{"formula": "ZnSnS₂", "sg": "No. 160", "xc": "r2SCAN+rVV10", "theoretical minimum direct band gap [eV]": 1.453}